{"compound": "rhombohedral Au3SbS3", "space_group": "R3c, no. 161", "system": "V_S", "method": "DD-RSH-CAM", "remark": "further charges may be stable", "charge-state transition level (+2/0) referenced to the VBM [eV]": 0.35, "charge-state transition level (+2/0) under the CBM [eV]": 1.74, "charge-state transition level (0/-2) referenced to the VBM [eV]": 1.74, "charge-state transition level (0/-2) under the CBM [eV]": 0.34}